An In atom (bonded to 5 O; 3.91 Å from the defect) at interstitial H (charge -1; as H on metal; nearest metals In at 1.9 Å, In at 2.7 Å, In at 2.9 Å, In at 3.1 Å and In at 3.2 Å) in amorphous In2O3 was studied in LAK on r²SCAN geometries (remark: such values missed their lab check, which had only other elements; a learned potential made the glass; usually not the lowest form at this charge), where its ¹¹⁵In NQCC (C_Q) equals 263 MHz.

Within LAK on r²SCAN geometries, an In atom (bonded to 6 O; 3.50 Å from the defect) at an O vacancy with one H 3.2 Å away (charge -1; as H on metal; the missing O was bonded to 2 In, 1 Ga and 1 Zn; the metals nearest to the vacant site are Ga at 1.5 Å, In at 1.9 Å, In at 2.1 Å, Ga at 3.7 Å and In at 3.8 Å) in amorphous indium gallium zinc oxide with an atomic ratio of In:Ga:Zn = 4:1:1 (remark: such values missed their lab check, which had only other elements; a learned potential made the glass; it may ionize in a larger cell; metals trap two of the electrons, and in HSE06 such forms are almost never as stable as charge +1; includes a lasting rearrangement of the glass) is found to have a ¹¹⁵In NQCC (C_Q) of -161 MHz.